Simulation summary

ordered In$_{0.5}$Al$_{0.5}$P (P-4m2), -1% uniaxial strain along [001] / DFT-r2SCAN / E$_{strain}$ 0.501 meV/atom / axial stress under uniaxial loading (tensile positive) -0.717 GPa
ordered Sb$_{2}$Se$_{1.5}$Te$_{1.5}$ (C2/m), +1.5% shear strain between [010] and [100] / rev-vdW-DF2 / E$_{strain}$ 0.457 meV/atom / shear stress component 0.329 GPa
hexagonal Y$_{2}$O$_{3}$ (P-3m1), +2% biaxial strain in the (10-10) plane, other dimensions held / DFT (LDA) / E$_{strain}$ 10.87 meV/atom / mean in-plane normal stress in the tension-positive convention 6.489 GPa
zinc-blende GaAs (F-43m), -0.8% biaxial strain in the (001) plane / GFN1-xTB (tight binding) / E$_{strain}$ 0.801 meV/atom / mean in-plane normal stress in the tension-positive convention -0.683 GPa
PbZnSSe (P3m1), -3% uniaxial strain along [0001] / rev-vdW-DF2 / E$_{strain}$ 1.212 meV/atom / axial stress under uniaxial loading (tensile positive) -0.417 GPa
Ta$_{3}$VN$_{4}$O$_{4}$ (Cm), -3% uniaxial strain along [010] / SevenNet-l3i5+D3(BJ) (machine-learned potential) / E$_{strain}$ 9.108 meV/atom / axial stress under uniaxial loading (tensile positive) -7.128 GPa
R8 Ge, -2.25% biaxial strain in the (11-20) plane / PET-OMat-S (machine-learned potential) / E$_{strain}$ 7.635 meV/atom / mean in-plane normal stress in the tension-positive convention -2.571 GPa
CuAu-ordered AgInSe$_{2}$, -1.5% biaxial strain in the (110) plane / DFT (LDA) / E$_{strain}$ 1.525 meV/atom / mean in-plane normal stress in the tension-positive convention -0.638 GPa